1. AlN(0001) with every outermost Al atom capped, 75% by NH2 and 25% by NH3, reaction N-H* + Hf(MeCp)2Me2 → N-Hf(MeCp)2Me* + CH4 (with that N pulled off the surface in the product's settled form, so that the unit has no bond to the surface; Hf(MeCp)2Me2 = dimethylbis(methylcyclopentadienyl)hafnium), cell footprint 1.00 nm²: HSE06-D3(BJ)//r²SCAN+rVV10 (remark: r2SCAN+rVV10 missed its lab check on barriers; the polar slab has an unscreened field; the saddle covers only part of the step) activation barrier from the adsorbed state 2.23 eV, apparent activation energy relative to the separated reactants 1.43 eV
2. cubic yttrium oxide, copper interstitial (Cu(i)): hybrid DFT (HSE06) (remark: the guest may have taken a host atom's site) minimum Cu–O interatomic distance in charge state -1 2.01 angstrom
3. gaseous YMe2(OH)⁻, doublet, anion of: hydroxodimethylyttrium: ωB97X-D3(BJ) Hirshfeld charge on Y 0.20 e, Hirshfeld group charge of each methyl ligand -0.42 e, total Hirshfeld charge on the hydroxido ligand -0.35 e, net Hirshfeld spin population at the Y site 0.90, Hirshfeld spin population per CH3 ligand 0.04, unpaired spin population on the hydroxyl ligand from Hirshfeld analysis 0.01
4. amorphous In-Ga-Zn oxide (In:Ga:Zn = 2:1:2), Ga atom (bonded to 5 O; 2.29 Å from the defect) at interstitial H (charge +1; as a hydroxyl; nearest metals Ga at 2.3 Å, Zn at 2.4 Å, Ga at 2.5 Å, Ga at 2.9 Å and In at 3.3 Å): DFT (r2SCAN) (remark: not checked against measurements; a learned potential made the glass; includes a lasting rearrangement of the glass; without the cell's charged background, about 0.2 eV higher per unit of positive charge; with the core hole its sign may differ) initial-state ΔBE(Ga 1s) vs. the Ga mean in the defect-free film 0.20 eV, initial-state Ga 1s core-level binding energy shift relative to the same atom in the defect-free structure -0.01 eV
5. gaseous Ta(NtBu)(NH2)⁻, doublet, anion of: amido(tert-butylimido)tantalum: ωB97X-D3(BJ) Hirshfeld charge on Ta -0.11 e, Hirshfeld charge on the NtBu ligand -0.59 e, Hirshfeld partial charge on the amido ligand -0.30 e, net Hirshfeld spin population at the Ta site 1.01, Hirshfeld spin population summed over the atoms of the tert-butylimido (NtBu) ligand -0.01, net spin population on the amido moiety in the Hirshfeld scheme 0.01
6. hydrogenated silicon-rich silicon nitride (SRN, a-SiN:H, H atomic fraction 13%) represented by Si52N56H16, reaction Si-N + HF → Si-F + H-N of one molecule with one Si-N bond, a single typical 1.75 Å bond between the attacked Si (bound to 4 N) and the leaving N (bound to 3 Si, angles to the bond 118° and 127°): transition-state theory on r²SCAN+rVV10 (remark: not checked against measurements; the glass is a bond-switching model; the attacked bond doesn't fully break; a higher saddle may lie on the way; no tunnelling or back reaction) log10 of the frequency factor in s⁻¹ at 25 °C, zero-point term included 12.0, decadic logarithm of the rate coefficient in s⁻¹ for a molecule in the site neighbouring the bond at 400 °C -0.3, log10 per-bond rate (s⁻¹, equilibrated with 1 bar of gas, 400 °C) -2.7, log10 of the frequency factor in s⁻¹ at 400 °C, zero-point term included 11.9, decadic logarithm of the rate coefficient in s⁻¹ for a molecule in the site neighbouring the bond at 900 °C 4.9, log10 per-bond rate (s⁻¹, equilibrated with 1 bar of gas, 900 °C) 0.7
7. S-covered Mo(110) at a coverage of 4.8 S atoms/nm², starting from the clean surface, reaction S(g) → S(surface), simulation cell with a 0.84 nm² cross-section parallel to the surface: r²SCAN+rVV10 (remark: this method missed its lab check) average reaction energy from zero to this coverage -6.42 eV
8. amorphous In-Ga-Zn oxide (In:Ga:Zn = 1:3:6), O atom (bonded to 1 Ga and 3 Zn; 2.89 Å from the defect) at an O vacancy (charge 0; the missing O was bonded to 1 Ga and 3 Zn; nearest metals Zn at 2.1 Å, Zn at 2.1 Å, Zn at 2.5 Å, Ga at 2.6 Å and Ga at 3.1 Å): DFT (r2SCAN) (remark: such values missed their lab check; a learned potential made the glass) ¹⁷O C_Q 3.65 MHz, quadrupole asymmetry parameter η 0.84
9. isolated Rh adatom at an Bi-alloyed A-type step edge on Rh(111) (Bi in alternate edge sites): RPBE (remark: the same calculation in r2SCAN+rVV10 missed its lab check on metal adatoms; the adatom is metastable, as it's lower once it enters or rearranges the surface; the added element's arrangement is assumed) adatom binding energy at the foot of the step, relative to the free atom (negative if bound) -4.380 eV
10. gaseous Mg(NHMe)2: PBE0-D3(BJ) permanent electric dipole moment 0.47 D, HOMO level -5.69 eV, theoretical frontier orbital energy gap 4.79 eV, ZPVE 278.5 kJ/mol, S°(298 K) 373 J/(mol K), harmonic frequency of the strongest IR band 2969 cm-1
11. the gas-phase ion-pair formation e⁻ + SiF2(NHtBu) → SiF2⁻ + NHtBu⁺ (rearranged) + e⁻: r²SCAN-D4//ωB97X-D3(BJ) (remark: not checked against measurements) thermochemical onset at 0 K 7.03 eV
12. the gas-phase dissociative ionization e⁻ + CH3C≡CH → CH3CC⁺ (rearranged) + H + 2 e⁻, parent molecule: propyne: r²SCAN-D4//ωB97X-D3(BJ) thermochemical onset at 0 K 14.31 eV
13. SiHCl adsorbed on Si-terminated TiSi(210) (axes b < c < a): rev-vdW-DF2 nearest-neighbor distance from adsorbate Si to surface Si 2.46 angstrom, shortest Si–Ti bond length between adsorbate and surface 2.48 angstrom, shortest Cl–Ti bond length between adsorbate and surface 2.50 angstrom, silicon–hydrogen bond length in the adsorbate 1.50 angstrom, silicon–chlorine bond length in the adsorbate 2.27 angstrom
14. otherwise hydrogen-terminated Ge(001) 2x1 surface, reaction B(CH3)3(g) → B(CH3)2* + CH3* (dissociative adsorption) at the two atoms of one dimer (bare Ge and bare Ge), cell cross-section 2.56 nm² parallel to the surface: HSE06-D3(BJ)//r²SCAN+rVV10 (remark: r2SCAN+rVV10 missed its lab check on barriers) activation energy from the adsorbed state 0.43 eV, TS energy vs. separated reactants -0.08 eV, energy barrier of the reverse step 1.39 eV, overall barrier height, largest energy difference between any state and a later, higher one 0.43 eV
15. the reaction (CH3)3CNH* → (CH3)3CN* + H* on Al-terminated Al3Ta(110): rev-vdW-DF2 (remark: this method missed its lab check) E_TS − E_IS, with the adsorbed reactant as initial state 1.23 eV
16. the gas-phase ion-pair formation e⁻ + Ru(EtCp)Et → RuEt⁺ (rearranged) + EtCp⁻ + e⁻: ωB97M-V//ωB97X-D3(BJ) (remark: not checked against measurements) thermochemical onset at 0 K 9.12 eV